Computed values

With DFT (r2SCAN), we obtain for ScPd2In7 in I4/mmm an atomic volume of 22.1 Å³/atom.
Calculations on a Ca dopant on a Ta site in N5Ta4 in I4/m, No. 87 (x_Ca = 25%) with DFT-PBEsol (remark: doubtful: this method may have relaxed the cell to another structure than the given one) yield an average DOS within approximately ±0.4 eV of the Fermi level of 0.262 states/eV per atom.
Calculations on As4Te3 in C2/m, No. 12 with HSE06+D3(BJ) yield an average DOS within approximately ±0.4 eV of the Fermi level of 0.089 states/eV per atom.
With r²SCAN+D3(BJ), we obtain for a neutral missing Sr atom in AsO6Sr2Y in R-3, No. 148 (periodic cell with 30 atoms) a computed width of the largest electronic gap close to EF of 4.331 eV and a computed HOMO-LUMO gap of 0.000 eV.
Calculations on a Cd dopant on a Cu site in CuS3ScSn in P2_1/m, No. 11 (on 1 of 6 sublattice sites) with DFT (LDA) (remark: doubtful: it includes the strain energy of another functional's geometry) yield a substitution energy E_sub of 1.31 eV.
Calculations on a neutral missing O atom in GeIO6Rb in P312, No. 149 (periodic cell with 27 atoms) with DFT-PBEsol yield a computed width of the largest electronic gap close to EF of 2.115 eV and a computed HOMO-LUMO gap of 2.115 eV.
Calculations on the (11-20) surface of 4H-Ag in P63/mmc (8.6 Å film) with DFT (r2SCAN) yield a work function of 4.12 eV. Measurements on Ag (Fm-3m) find a work function of 4.64 eV.
Calculations on MoWGe2Si2 in Amm2 with hybrid DFT (HSE06) yield an average DOS within approximately ±0.4 eV of the Fermi level of 0.086 states/eV per atom.